Mg3Ir (P63/mmc, no. 194) was studied in DFT-PBE, where its net spin moment equals 0.00 μ_B/atom.
Within DFT-r2SCAN, Li2ReRu2Ir3 (P-6m2, no. 187) is found to have a smallest principal value of the phonon-limited resistivity tensor at 300 K of 11.58 μΩ cm, an electrical resistivity anisotropy ratio (max/min) of 18.51, a phonon-limited resistivity at 77 K from the Ziman formula (r2SCAN) of 2.52 μΩ cm, a r2SCAN relative temperature coefficient of the electron-phonon resistivity, d(ln ρ)/dT, at 300 K of 0.365 % per K, a Drude relaxation time at 300 K (r2SCAN) of 7.2 fs and a r2SCAN plasma frequency of 6.33 eV.